* zinc-blende SiGe (space group F-43m), interstitial W, an ordered alloy, charge +1, spin 1/2, about C3v symmetry, nucleus: W with 4 Si at 2.44 to 2.52 Å and 6 Ge at 2.79 to 2.87 Å, part of the defect and with the most spin: DD-PBE0 on HSE06 geometries (remark: transition-metal guests' couplings missed their lab check; sensitive to the k-mesh; much of the isotropic part may be the PAW potential's error; the PAW potential made test molecules' isotropic parts too large; rough, as it's sensitive to the k-mesh; the orbital term is left out, and may be large; the isotropic part lacks core polarization) isotropic hyperfine parameter a for ¹⁸³W -19.7 MHz
* hafnium zirconate (space group Pc), vacancy-W pair (VO–WHf), polar orthorhombic phase, Hf and Zr in alternate (001) planes, charge -1, spin 1/2, on the O site with 1 Hf and 2 Zr at a mean 2.11 Å, about C1 symmetry, nucleus: W with 5 O at 2.02 to 2.28 Å and 1 Zr at 2.81 Å, part of the defect and with the most spin: DD-PBE0 on HSE06 geometries (remark: transition-metal guests' couplings missed their lab check; this charge is never the stable one; the ground state is unsure; much of the isotropic part may be the PAW potential's error; the PAW potential made test molecules' isotropic parts too large; the orbital term is left out, and may be large; the isotropic part lacks core polarization) isotropic hyperfine parameter a for ¹⁸³W -142 MHz
* wurtzite gallium mononitride, interstitial W atom ($\mathrm{W_{i}}$), charge +2, spin 1, about Cs symmetry, nucleus: W with 4 N at 1.96 to 2.54 Å and 1 Ga at 2.38 Å, part of the defect and with the most spin: PBEsol on HSE06 geometries (remark: transition-metal guests' couplings missed their lab check; much of the isotropic part may be the PAW potential's error; the PAW potential made test molecules' isotropic parts too large; the orbital term is left out, and may be large; the isotropic part lacks core polarization) isotropic hyperfine parameter a for ¹⁸³W 170 MHz